{"compound": "monoclinic CuP₄Se₃Cl", "space_group": "P2₁/c", "method": "r²SCAN+rVV10", "in-plane electron mass [mₑ]": 3.3, "electron effective mass m_n* (density of states) [mₑ]": 4.7, "electron effective density of states (Nc) at 300 K [cm^-3]": 2.5e+20, "energy separation to the next conduction band [eV]": 0.00, "hole effective mass m_p* [mₑ]": 2.5, "in-plane hole effective mass [mₑ]": 2.4}